Computed values

Cr2Mo (Fd-3m, no. 227), substitutional vanadium impurity at the chromium site, 1-in-16 replacement
functional: DFT-r2SCAN
substitutional energy: -0.43 eV

In2Rh2Sn (10-10) (P-3m1, no. 164), 11.5 Å thick film
functional: DFT-HSE06
theoretical VBM–CBM gap: 0.00 eV

Mg3Ga (P-6m2), (11-20) surface, 4.8 Å film
functional: HISS
density of electronic states g(E) within roughly 0.2 eV on either side of the Fermi level: 0.326 states/eV per atom

Al4Ge2Mg2Rh (C2/m, no. 12), Rh_i^{×}, 36-atom host supercell, chemical potentials taken from the elemental phases
functional: PET-OMAD-S (machine-learned potential)
formation enthalpy: -1.52 eV

MnO8Pt3 (R-3m, no. 166), two-dimensional crystal, 1L nanosheet
functional: HSEsol
remark: not the ground state
magnetic moment per atom: 0.25 μB per atom

MgSc5Ni6 (Immm)
functional: DFT-PBEsol
E_f: -0.45 eV/atom

Al2CuNi2 (11-20) (R3m, no. 160), 9.3 Å thick film
functional: PET-OMat-S (machine-learned potential)
surface energy γ: 1.53 J/m2

HfPt2S10Sn2 (P3m1, no. 156), Ga_Sn (site 1 of 2), 1-in-6 replacement
functional: PET-MAD-S 1.6 (machine-learned potential)
remark: doubtful: it includes the strain energy of another functional's geometry
substitutional energy: 0.56 eV

PSc2Te2 (R-3m, no. 166)
functional: rVV10
density of electronic states g(E) within roughly 0.2 eV on either side of the Fermi level: 0.522 states/eV per atom
shear modulus (VRH average): 13.99 GPa
Hill Young's modulus EH: 37.47 GPa
c11: 69.35 GPa
c12: 41.73 GPa
c13: 25.21 GPa

full-Heusler GeMn2Ti (110), 4.1 Å thick film
functional: DFT-PBEsol
remark: doubtful
E_vac − EF: 4.24 eV

HfS2Se2Zr (Pm, no. 6), two-dimensional crystal, 2L
functional: HSE06+D3(BJ)
theoretical lowest direct bandgap: 1.408 eV
directionally averaged hole effective mass (harmonic mean): 0.227 m0

MoAl4 (Cm)
functional: DFT-PBEsol
V/N: 15.9 A^3/atom

BaIn2Te4 (Cccm, no. 66), Sb_Te (site 1 of 2), 1-in-16 replacement
functional: DFT-HSE06
unit-cell parameter a: 7.231 Å
b: 12.19 Å
lattice parameter c: 12.31 Å
⟨dNN⟩ (dopant site, 2-fold coordination): 2.834 Å
ΔV/V (per-atom volumes): -0.194 %

Al2GaIn3Sb6 (P2, no. 3), Vac_In^{×} (site 1 of 2), 24-atom host supercell, chemical potentials taken from the elemental phases
functional: DFT (LDA)
remark: doubtful: it includes the strain energy of another functional's geometry
formation enthalpy: 2.61 eV

Zr5TiC6 (C2/m), (100) surface, 20.8 Å film
functional: r2SCAN+SOC
density of electronic states g(E) within roughly 0.2 eV on either side of the Fermi level: 0.121 states/eV per atom

Zn2Hg3Se2Te3 (Cm)
functional: optB88-vdW
remark: doubtful: it includes the strain energy of another functional's geometry
E_f: -0.30 eV/atom